Q: What does DFT-LDA give for Ti3WAl2 in P4/mmm, tetragonal?
A: The density of states within about 0.4 eV of the Fermi level is 0.759 states/eV per atom.

Task: estimate the GGA-PBEsol result for neutral V_{Sc} in Sc4BiSb2 in I-42d, tetragonal (28-atom cell).
Answer: density of states within about 0.4 eV of the Fermi level 0.882 states/eV per atom